First-principles data

wurtzite indium mononitride (P6_3mc), As replacing N, uncharged by r²SCAN -> on-site force constant of As (softest direction) 14.4 eV/Å², on-site force constant of As (intermediate direction) 14.5 eV/Å², on-site force constant of As (stiffest direction) 14.5 eV/Å²